{"compound": "CsK3Au2Sb2", "space_group": "Pm", "system": "neutral K vacancy (site 2 of 3), 32-atom cell, from the pure elements", "method": "DFT (PBEsol)", "formation energy [eV]": 1.3}
{"compound": "Ge9Si2C", "space_group": "P3m1", "system": "V_Ge^0 defect (site 2 of 9), 48-atom supercell, elemental reference states", "method": "hybrid DFT (HSE06)", "remark": "doubtful: it includes the strain energy of another functional's geometry", "formation energy [eV]": 3.4}
{"compound": "ZrPd5Ag2", "space_group": "I4/mmm", "system": "neutral Ag-on-Zr antisite, 32-atom cell, from the pure elements", "method": "DFT (PBEsol)", "formation energy [eV]": 3.2}
{"compound": "Ca2NbN3", "space_group": "Cmc21", "system": "neutral H interstitial, 36-atom cell, from the pure elements", "method": "r2SCAN+rVV10", "remark": "doubtful: it includes the strain energy of another functional's geometry", "formation energy [eV]": 1.5}
{"compound": "Al3N2P", "space_group": "Cm", "system": "neutral P-on-Al antisite (site 5 of 6), 36-atom cell, from the pure elements", "method": "DFT-LDA", "formation energy [eV]": 3.2}
{"compound": "CoIrW2", "space_group": "P4/mmm", "system": "Co_Ir^0 defect, 32-atom supercell, elemental reference states", "method": "DFT (PBEsol)", "formation energy [eV]": 0.8}
{"compound": "NiY2Si3", "space_group": "P6/mmm", "system": "B_i^0 defect, 24-atom supercell, elemental reference states", "method": "hybrid DFT (HSE06)", "remark": "doubtful: it includes the strain energy of another functional's geometry", "formation energy [eV]": 1.5}
{"compound": "Ba2ZnGa3Al4", "space_group": "P-4m2", "system": "neutral Al-on-Ga antisite (4-fold site), 30-atom cell, from the pure elements", "method": "optPBE-vdW", "remark": "doubtful: it includes the strain energy of another functional's geometry", "formation energy [eV]": 0.2}
{"compound": "TaSi2C3", "space_group": "Cm", "system": "V_Ta^0 defect (site 1 of 2), 36-atom supercell, elemental reference states", "method": "DFT (PBEsol)", "formation energy [eV]": 2.4}
{"compound": "Al4CuNi2", "space_group": "R3m", "system": "Cu_Ni^0 defect (next to 3 Al, 3 Cu and 6 Ni), 28-atom supercell, elemental reference states", "method": "DFT (PBEsol)", "formation energy [eV]": 0.2}
{"compound": "HgCdSeTe", "space_group": "R3m", "system": "Hg_Cd^0 defect, 28-atom supercell, elemental reference states", "method": "PET-MAD-S 1.6 (machine-learned potential)", "formation energy [eV]": 0.8}
{"compound": "PtAgBi2O6", "space_group": "R3", "system": "neutral B interstitial, 30-atom cell, from the pure elements", "method": "DFT-LDA", "remark": "doubtful: it includes the strain energy of another functional's geometry", "formation energy [eV]": -4.0}
{"compound": "K2Pb2Ge2O7", "space_group": "P-3", "system": "neutral O vacancy (4-fold site), 26-atom cell, from the pure elements", "method": "WC", "remark": "doubtful: it includes the strain energy of another functional's geometry", "formation energy [eV]": 3.2}
{"compound": "WNi6Ga", "space_group": "P4/mmm", "system": "neutral Ga vacancy, 32-atom cell, from the pure elements", "method": "DFT (r2SCAN)", "formation energy [eV]": 2.1}
{"compound": "Ge4STe3", "space_group": "Cm", "system": "V_Te^0 defect (site 1 of 4), 32-atom supercell, elemental reference states", "method": "DFT (PBEsol)", "formation energy [eV]": 2.0}
{"compound": "Al5As3Se3", "space_group": "Pm", "system": "V_As^0 defect (site 2 of 2), 33-atom supercell, elemental reference states", "method": "DFT (PBEsol)", "formation energy [eV]": 3.9}